formula; space group; system; theory; result
PbLaZnNbO6; #146; -; DFT (PBEsol); ε(0) 42.4
Sb4GaPAs4; #160; same cell size and shape as In4GaPAs4; DFT (PBEsol); density of states within about 0.2 eV of the Fermi energy 0.494 states/eV per atom
MoAu3; #194; same cell size and shape as MoIr3; HSEsol+SOC; density of states within about 0.2 eV of the Fermi energy 0.545 states/eV per atom
caesium tantalate; #148; -; MACE-MPA-0 (machine-learned potential); lowest Γ-point phonon frequency excluding acoustic modes (imaginary reported as negative) 53.05 1/cm
CaSn2; #63; -; MACE-MPA-0 (machine-learned potential); mean atomic volume 27.8 Å³ per atom
PbZnSe2; Pmn21; -; HISS; calculated direct gap Eg,dir 2.458 eV
Hg2Ag3; #12; -; DFT (PBEsol); mean atomic volume 18.3 Å³ per atom
Cr3Si-type Nb3Pt; -; -; DFT (r2SCAN); "VRH Poisson's ratio 0.321; longitudinal acoustic velocity (polycrystalline average) 5.425 km s⁻¹; polycrystalline transverse sound velocity 2.785 km s⁻¹; Debye temperature derived from elastic moduli 359.4 K"
Cd2GeSiAs4; #82; -; DD-r2SCANH; calculated Eg 0.94 eV
HfTi2SiO8; #35; -; MACE-MPA-0 (machine-learned potential); E_form -3.14 eV atom⁻¹
MgAl3; #221; same cell size and shape as MgGa3; mBEEF; density of states within about 0.2 eV of the Fermi energy 0.337 states/eV per atom
LaHCl2; #160; -; PET-MAD-S 1.6+D3(BJ) (machine-learned potential); "Hill-averaged shear modulus GH 16.51 GPa; Young's modulus (Voigt–Reuss–Hill average) 40.31 GPa; single-crystal elastic constant C11 87.29 GPa; single-crystal elastic constant C12 16.17 GPa; single-crystal elastic constant C13 8.83 GPa; single-crystal elastic constant C33 21.80 GPa"
cubic VFeSb; -; [001] axis strained uniaxially by +0.5%; WC; "total energy per atom referenced to zero strain 0.257 meV per atom; σ (uniaxial, tension positive) 1.154 GPa"
Mn3Fe2RuNi3Ga3; #44; -; PBEsol+DMFT; "max. long-lived d moment (PM state) 3.246 μB; largest equal-time local magnetic moment of any d shell 3.473 μB"
Sn3PbGe2Si2; #5; -; DFT (PBEsol); calculated Eg 0.00 eV
Ti6HfAl; #187; -; DFT (r2SCAN); mean atomic volume 17.7 Å³ per atom